First-principles data

gamma-Si3N4, at 1.5 GPa | optB88-vdW (remark: doubtful: it includes the strain energy of another functional's geometry) | enthalpy difference with respect to the P31c structure: 122.0 meV/atom